Computed values

Calculations on N2H4* → 2 NH2* on NH-precovered Ir(211) (9.1 NH/nm²) (1.09 nm² surface supercell) with harmonic transition-state theory on r2SCAN+rVV10//rev-vdW-DF2 (remark: the same calculation in rev-vdW-DF2 missed its lab check on clean surfaces' barriers; the barrier may be too high, as the path starts above the reactants' lowest state; the saddle has no imaginary mode on a rigid slab; the layer rearranges into a higher form than its reference, and a lower one may exist; the barrier may be too low, as DFT didn't follow the whole path) yield a log10 of the rate constant of the forward reaction in s⁻¹ at 200 °C of 1.7, a log10 of the rate constant of the forward reaction in s⁻¹ at 300 °C of 3.7 and a log10 of the rate constant of the forward reaction in s⁻¹ at 400 °C of 5.0.